Calculated properties

Crystal	Symmetry	System	Functional	Remark	Result
Mo₃Si	Pm-3n	free-standing 0.43 nm thick (100) film, 3-atomic-layer slab, Mo/Si termination on both surfaces, T = 300 K, transport along the higher-conductivity in-plane <100> direction	r²SCAN	not checked against measurements; magnetic here, unlike the bulk, perhaps spuriously	ballistic conductance per width 5.10 G₀/nm; ballistic conductance per cross-sectional area 0.923 ×10¹⁵ S/m²; ratio to the bulk's ballistic conductance per area 1.12; ratio to the bulk's conductivity (at the same constant relaxation time) 0.935; share of the ballistic conductance in the majority spin channel 43 %
ZrN	Fm-3m	free-standing 0.23 nm thick (100) film, 1 atomic layer, 300 K, current along [001]	PBEsol on rescaled r2SCAN geometries	not checked against measurements; a slightly lower magnetic state may exist	ballistic conductance per width 4.53 G₀/nm; ballistic conductance per cross-sectional area 1.54 ×10¹⁵ S/m²; ratio to the bulk's ballistic conductance per area 1.46; ratio to the bulk's conductivity (at the same constant relaxation time) 0.772
Co	Fm-3m	free-standing 0.8 nm thick (111) film, [1-21] transport, 4 ML slab, 300 K	r2SCAN on rescaled PBEsol geometries	not checked against measurements; a lower magnetic state may have been missed	ballistic conductance per width 12.4 G₀/nm; ballistic conductance per cross-sectional area 1.19 ×10¹⁵ S/m²; ratio to the bulk's ballistic conductance per area 0.936; ratio to the bulk's conductivity (at the same constant relaxation time) 0.908; share of the ballistic conductance in the majority spin channel 45 %
Au	Fm-3m	free-standing 2.38 nm thick (111) film, [1-21] transport, 10 ML slab, 300 K	r²SCAN	not checked against measurements	ballistic conductance per width (Fermi level shifted by -0.2 eV) 24.9 G₀/nm; ballistic conductance per width (Fermi level shifted by -0.1 eV) 25.3 G₀/nm; ballistic conductance per width (Fermi level shifted by +0.1 eV) 26.1 G₀/nm; ballistic conductance per width (Fermi level shifted by +0.2 eV) 26.4 G₀/nm
Rh	Fm-3m	free-standing 0.66 nm thick (111) film, 3-atomic-layer slab, ordered F adsorption on the top side at a coverage of 8 × 10¹⁴ atoms/cm², conduction along [10-1] at 300 K	RPBE on rescaled r2SCAN geometries	not checked against measurements	ballistic conductance per width 13.4 G₀/nm; ballistic conductance per cross-sectional area 1.55 ×10¹⁵ S/m²; ratio to the bulk's ballistic conductance per area 0.686; ratio to the bulk's conductivity (at the same constant relaxation time) 0.469; ratio to the clean film's ballistic conductance (along the same crystal direction) 0.764
Al3Sc	Pm-3m	free-standing 0.71 nm thick (111) film, 3 atomic layers, with 3.5 Cl atoms/nm² adsorbed in an ordered layer on the top face, 300 K, current along [1-21]	r²SCAN	not checked against measurements	ballistic conductance per width (Fermi level shifted by -0.2 eV) 3.05 G₀/nm; ballistic conductance per width (Fermi level shifted by -0.1 eV) 2.39 G₀/nm; ballistic conductance per width (Fermi level shifted by +0.1 eV) 3.38 G₀/nm; ballistic conductance per width (Fermi level shifted by +0.2 eV) 3.52 G₀/nm
TaAs	I4₁md	free-standing 1.21 nm thick (100) film, [001] transport, 7 ML slab, 300 K	r²SCAN	not checked against measurements; magnetic here, unlike the bulk, perhaps spuriously; functionals differ widely on its moments	ballistic conductance per width (Fermi level shifted by -0.2 eV) 2.19 G₀/nm; ballistic conductance per width (Fermi level shifted by -0.1 eV) 2.37 G₀/nm; ballistic conductance per width (Fermi level shifted by +0.1 eV) 0.965 G₀/nm; ballistic conductance per width (Fermi level shifted by +0.2 eV) 1.35 G₀/nm
Mo	Im-3m	free-standing 2.9 nm thick (110) film, 13-atomic-layer slab, ordered N adsorption on the top side at a coverage of 7.1 × 10¹⁴ atoms/cm², conduction along [1-1-1] at 300 K	PBEsol on rescaled r2SCAN geometries	not checked against measurements	ballistic conductance per width 38.1 G₀/nm; ballistic conductance per cross-sectional area 1.03 ×10¹⁵ S/m²; ratio to the bulk's ballistic conductance per area 0.795; ratio to the bulk's conductivity (at the same constant relaxation time) 0.635; ratio to the clean film's ballistic conductance (along the same crystal direction) 0.775
RhAl	Pm-3m	free-standing 2.32 nm thick (110) film, 11 atomic layers, 300 K, current along [1-10]	r²SCAN	not checked against measurements	ballistic conductance per width 10.6 G₀/nm; ballistic conductance per cross-sectional area 0.354 ×10¹⁵ S/m²; ratio to the bulk's ballistic conductance per area 0.861; ratio to the bulk's conductivity (at the same constant relaxation time) 0.752
CuAl₂	I4/mcm	free-standing 1.87 nm thick (101) film, [010] transport at 300 K, 30 atomic layers, two Al-terminated surfaces with an as-cut outer Al–Cu interlayer distance of 0.34 Å	r²SCAN	not checked against measurements	ballistic conductance per width 14.1 G₀/nm; ballistic conductance per cross-sectional area 0.582 ×10¹⁵ S/m²; ratio to the bulk's ballistic conductance per area 0.627; ratio to the bulk's conductivity (at the same constant relaxation time) 0.393
CoAl	Pm-3m	free-standing 1.8 nm thick (110) film, [1-10] transport, 9 ML slab, 300 K	r2SCAN on rescaled PBEsol geometries	not checked against measurements	ballistic conductance per width (Fermi level shifted by -0.2 eV) 10.2 G₀/nm; ballistic conductance per width (Fermi level shifted by -0.1 eV) 9.11 G₀/nm; ballistic conductance per width (Fermi level shifted by +0.1 eV) 7.85 G₀/nm; ballistic conductance per width (Fermi level shifted by +0.2 eV) 9.92 G₀/nm
NiSi	Pnma	free-standing 0.67 nm thick (010) film, [100] transport, 4 ML slab, 300 K	PBEsol on rescaled r2SCAN geometries	not checked against measurements	ballistic conductance per width 5.92 G₀/nm; ballistic conductance per cross-sectional area 0.689 ×10¹⁵ S/m²; ratio to the bulk's ballistic conductance per area 1.05; ratio to the bulk's conductivity (at the same constant relaxation time) 0.675
Ru	P6₃/mmc	free-standing 1.07 nm thick (0001) film, 5-atomic-layer slab, ordered Cl adsorption on the top side at a coverage of 7.9 × 10¹⁴ atoms/cm², conduction along [1-100] at 300 K	RPBE on rescaled r2SCAN geometries	not checked against measurements; the adsorbed atoms are so close that they probably repel and overlap	ballistic conductance per width 19.8 G₀/nm; ballistic conductance per cross-sectional area 1.43 ×10¹⁵ S/m²; ratio to the bulk's ballistic conductance per area 1.03; ratio to the bulk's conductivity (at the same constant relaxation time) 0.761; ratio to the clean film's ballistic conductance (along the same crystal direction) 0.832
MoSi2	I4/mmm	free-standing 0.59 nm thick (101) film, 6 atomic layers, both faces Si-terminated and cut 0.99 Å above the next Mo layer, with 7.4 F atoms/nm² adsorbed in an ordered layer on the top face, 300 K, current along [010]	r²SCAN	not checked against measurements	ballistic conductance per width 3.03 G₀/nm; ballistic conductance per cross-sectional area 0.396 ×10¹⁵ S/m²; ratio to the bulk's ballistic conductance per area 3.66; ratio to the bulk's conductivity (at the same constant relaxation time) 2.63; ratio to the clean film's ballistic conductance (along the same crystal direction) 0.609
Al	Fm-3m	free-standing 1.84 nm thick (111) film, 8 atomic layers, 300 K, current along [10-1]	RPBE on rescaled r2SCAN geometries	not checked against measurements	ballistic conductance per width (Fermi level shifted by -0.2 eV) 28.8 G₀/nm; ballistic conductance per width (Fermi level shifted by -0.1 eV) 29.2 G₀/nm; ballistic conductance per width (Fermi level shifted by +0.1 eV) 28.6 G₀/nm; ballistic conductance per width (Fermi level shifted by +0.2 eV) 28.3 G₀/nm
Ag	Fm-3m	free-standing 0.95 nm thick (111) film, [1-21] transport, 4 ML slab, 300 K	r²SCAN	not checked against measurements	ballistic conductance per width 10.9 G₀/nm; ballistic conductance per cross-sectional area 0.892 ×10¹⁵ S/m²; ratio to the bulk's ballistic conductance per area 1.03; ratio to the bulk's conductivity (at the same constant relaxation time) 0.998